| Formula | Space group | Case | Functional | Result | experimental value |
|---|---|---|---|---|---|
| Hf2Te | C2/m | at 300 K | r²SCAN | median mean free path (MFP) of heat-conducting phonons 37 nm; median heat-carrier speed 1.7 km s⁻¹; median heat-carrier lifetime 19 ps | - |
| scheelite-type YVO4 | I41/a | conduction electrons | r2SCAN + spin-orbit coupling | thermoelectric power at 900 K and a carrier density of 1e+18 cm⁻³ -856 uV/K; thermoelectric power at 900 K and a carrier density of 1e+19 cm⁻³ -658 uV/K; thermoelectric power at 900 K and a carrier density of 1e+20 cm⁻³ -460 uV/K; thermoelectric power at 900 K and a carrier density of 1e+21 cm⁻³ -262 uV/K | - |
| CaGeS2 | Pmc21 | at 600 K | r²SCAN | median mean free path (MFP) of heat-conducting phonons 3.9 nm; median heat-carrier speed 2.5 km s⁻¹; median heat-carrier lifetime 1.6 ps | - |
| BaPdF4 | I4/mcm | - | r²SCAN | energy above the hull (EAH) 0.0 meV/atom; cohesive energy per atom 4.43 eV atom⁻¹; ρ 5.11 g/cc | density 5.16 g/cm³ (KBrF4 type, X-ray) |